{"formula": "Ir8 N6 Re12 Sc9", "sg": "No. 149", "case": "(0001) surface", "xc": "DFT (r2SCAN)", "surface energy [J/m²]": 2.18}
{"formula": "N1 Nb11 Zr1", "sg": "No. 123", "case": "non-spin-polarized", "xc": "DFT (r2SCAN)", "formation energy [eV per atom]": -0.28}
{"formula": "Ag1 Ca2 Cu2 La1 O6", "sg": "No. 123", "xc": "r²SCAN, from the optical spectrum", "plasma energy of the free electrons [eV]": 3.97}
{"formula": "CmVO4", "sg": "No. 88", "xc": "r²SCAN+U", "shear modulus [GPa]": 58, "Young's modulus [GPa]": 153}
{"formula": "Hg1 Na1", "sg": "No. 221", "xc": "r²SCAN+rVV10", "density [g/cm³]": 7.73, "energy above competing phases [meV/atom]": 15, "cohesive energy [eV/atom]": 1.17, "states at Fermi level [per eV per atom]": 0.41}
{"formula": "O6 S1 Zn7", "sg": "No. 173", "xc": "DFT (r2SCAN)", "shear modulus [GPa]": 41, "Young's modulus [GPa]": 112}
{"formula": "Cl12 Mo1 Zr6", "sg": "No. 148", "xc": "DFT (r2SCAN)", "density [g/cm³]": 3.61, "energy above competing phases [meV/atom]": 151, "cohesive energy [eV/atom]": 4.62}
{"formula": "Mg2 O8 Pt3", "sg": "No. 166", "case": "temperature: 300", "xc": "Boltzmann equation in PET-MAD, on a structure that the potential relaxed and DFT didn't", "mean lattice thermal conductivity at 300 K by the Boltzmann equation in a learned potential [W/(m K)]": 18.10, "lattice thermal conductivity in its best direction at 300 K by the Boltzmann equation in a learned potential [W/(m K)]": 22.22, "lattice thermal conductivity in its worst direction at 300 K by the Boltzmann equation in a learned potential [W/(m K)]": 9.86, "ratio of the best direction's lattice thermal conductivity to the worst's at 300 K by the Boltzmann equation in a learned potential": 2.25, "mean lattice thermal conductivity with one isotope of each element at 300 K by the Boltzmann equation in a learned potential [W/(m K)]": 18.24, "mean width of the phonons, as a share of their frequency, at 300 K by the Boltzmann equation in a learned potential [%]": 1.66}
{"formula": "Ga4 Se3 Te3", "sg": "No. 1", "case": "(2 1 0) surface", "xc": "r²SCAN+rVV10", "remark": "may be polar", "surface energy [J/m²]": 0.50}
{"formula": "Al2 Mg1 N4 Si1", "sg": "No. 31", "case": "(1 1 0) surface", "xc": "DFT (r2SCAN)", "ionization potential [eV]": 5.06}
{"formula": "Al1 Ga1 P2", "sg": "No. 26", "xc": "DFT (r2SCAN)", "shear modulus [GPa]": 53, "Young's modulus [GPa]": 133}
{"formula": "lithium zinc niobate (LiZnNbO4)", "sg": "No. 74", "xc": "r²SCANh", "net magnetic moment [μB per atom]": 0.00}
{"formula": "Ir1 Pt3 S8", "sg": "No. 10", "xc": "DFT (r2SCAN)", "bulk modulus [GPa]": 64}
{"formula": "Ba3 Ni1 O5 Sr1", "sg": "No. 129", "xc": "HSE06, on the structure from r²SCAN+U", "electronic permittivity": 3.79}
{"formula": "Ba2 O6 Pb1 Ti1", "sg": "No. 99", "xc": "DFT (r2SCAN)", "density-of-states mass of the electrons [mₑ]": 0.45, "density-of-states mass of the holes [mₑ]": 3.27, "electrons' least distance to the next band, among the states near their edge [eV]": 2.47, "electron mass in the lightest direction [mₑ]": 0.39, "electron mass in the heaviest direction [mₑ]": 0.63, "distance from the electrons' edge to the other spin's [eV]": 0.00}
{"formula": "Ba2 Cu1 O6 W1", "sg": "No. 139", "case": "temperature: 300", "xc": "Boltzmann equation in the hybrid HSE06", "mean width of the phonons, as a share of their frequency, at 300 K by the Boltzmann equation in HSE06 [%]": 2.19, "share of the lattice thermal conductivity that is tunnelling between modes at 300 K by the Boltzmann equation in HSE06 [%]": 6.43}